Computed values

Compound	System	Functional	Quadrupole coupling eQVzz/h of ⁷⁵As [MHz]	Net spin on the atom (in its Voronoi cell) [electrons]
GaAs	Co interstitial defect ($\mathrm{Co_{i}}$), charge +1, spin 1, about Td symmetry, nucleus: As with 4 Ga at 2.41 to 2.46 Å, 4.98 Å from the atom with the most spin, mean of 4 alike	DD-PBE0 on HSE06 geometries	30.4	0.000